crystal, space group, case, theory, remark, result, lab value
Pb₆YSr, "Fm3̄m, cubic", -, LAK, -, density of states within about 0.4 eV of the Fermi level 0.415 states/eV per atom, -
Li8O2Br3Cl, Amm2, -, MACE-MPA-0 (machine-learned potential), -, volume 15.2 Å³/atom, -
K2NiF4-type Ca₂SiO₄, -, "(100) face, 3.6 Å thick film", r2SCAN+D3(BJ), -, ionization potential 4.51 eV, -
MnTi₂Se₆, "C2/m, monoclinic", -, DFT-r2SCAN, doubtful: it includes the strain energy of another functional's geometry, formation energy -1.08 eV/atom, -
In₂MnGeO₆, "R3, rhombohedral", "antimony replacing manganese (SbMn), 1/4 substitution", DFT-HSE06, "doubtful: the moment doesn't fit the electron count, so bands are partly filled on this k-mesh", calculated widest gap near the Fermi level 2.063 eV; calculated gap between filled and empty levels 0.000 eV; net spin moment of the cell 15 μB; largest spin moment on one atom 4.575 μB, -
RhRuHf₂, "Fm3̄m, cubic", "(110) face, 4.6 Å thick film", DFT-PBEsol, doubtful, density of states within about 0.2 eV of the Fermi level 0.682 states/eV per atom, -
PtNaCsAs₂, "C2/c, monoclinic", -, optB86b-vdW, -, calculated widest gap near the Fermi level 0.597 eV; calculated gap between filled and empty levels 0.597 eV, -
BiSnIn₂Co₂, "Cm, monoclinic", -, DFT-HSE06, -, calculated band gap 0.00 eV, -
AlMnSi, "P4/nmm, tetragonal", "(001) face, 17.1 Å thick film", MACE-MPA-0 (machine-learned potential), -, surface energy 1.60 J/m2, -
PtSi2, Pnnm, "Bi substituting for Si, 1 in 16", r2SCAN+SOC, doubtful: it includes the strain energy of another functional's geometry, substitution energy 1.10 eV, -
Al₂PtBa, "Cmcm, orthorhombic", "(001) face, 14.6 Å thick film", DFT-r2SCAN, -, density of states within about 0.2 eV of the Fermi level 0.560 states/eV per atom, -
FeIr4ZnGa2, P4/mmm, -, DFT-PBEsol, -, density of states within about 0.4 eV of the Fermi level 0.406 states/eV per atom; spin polarisation near the Fermi level -24.67 %; largest spin moment on one atom 3.186 μB, -
Hf₃Sc₂YN₆, "C2/m, monoclinic", "neutral hafnium monovacancy (VHf) (site 2 of 2), relative to the pure elements, supercell of 36 atoms", r2SCAN+SOC, doubtful: it includes the strain energy of another functional's geometry, formation energy 3.34 eV, -
Al₅N₃O₃, "Pmm2, orthorhombic", "fluorine replacing oxygen (FO) (2-fold site), 1/12 substitution", DFT-HSE06, doubtful: it includes the strain energy of another functional's geometry, substitution energy 1.93 eV, -
Rh₃ZrY₂, "P3̄m1, trigonal", "strontium replacing yttrium (SrY), 1/12 substitution", DFT-r2SCAN, -, density of states within about 0.4 eV of the Fermi level 0.550 states/eV per atom, -
ZnTe, -, "(110) face, 8.6 Å thick film", DFT-r2SCAN, -, electron affinity 3.13 eV, "ZnTe (cubic, F-43m): electron affinity = 3.5 eV"
wolframite-type TaGaO₄, -, "(010) face, 11.2 Å thick film", r2SCAN+rVV10, -, ionization potential 7.90 eV, -
SnZr₂SiTe₂, "P4̄m2, tetragonal", "neutral zirconium monovacancy (VZr), relative to the pure elements, supercell of 24 atoms", DFT-PBEsol, -, formation energy 2.96 eV, -
Co3PtNi2, P3m1, "(11-20) surface, 5.1 Å film", DFT-HSE06, "doubtful: the run may have ended in a false, metastable or unconverged electronic or spin state", density of states within about 0.2 eV of the Fermi level 0.224 states/eV per atom; spin polarisation near the Fermi level 19.36 %, -
W₃TaSSe₇, "Cm, monoclinic", "neutral selenium monovacancy (VSe) (site 2 of 7), supercell size: 24 atoms", r2SCAN+rVV10, "doubtful: the average over energy may be far from the value at the Fermi level itself, and can even change the other way", density of states within about 0.4 eV of the Fermi level 0.123 states/eV per atom, -
AlPtRuTi, "P4mm, tetragonal", "(110) face, 4.4 Å thick film", r2SCAN+D3(BJ), -, calculated band gap 0.00 eV, -
RbCsTeSe, "P3m1, trigonal", "arsenic replacing tellurium (AsTe), 1/9 substitution", DFT-r2SCAN, -, net spin moment of the cell 1 μB; largest spin moment on one atom 0.334 μB, -
Ga₂InBAs₄, "Cm, monoclinic", "(010) face, 3.9 Å thick film", mBEEF, doubtful: it includes the strain energy of another functional's geometry, surface energy 0.36 J/m2, -
Cd5S2Se3, Cm, -, DFT-PBEsol, -, volume 26.8 Å³/atom, -